Computed values

With mBJ, we obtain for P₂Ru (Pnnm, no. 58) (on the lattice of RuAs2) a calculated E_g (direct) of 0.978 eV.
With GGA-PBEsol, we obtain for half-Heusler LiPZn (+2.25% uniaxial strain along [110]) a calculated E_g (direct) of 1.501 eV.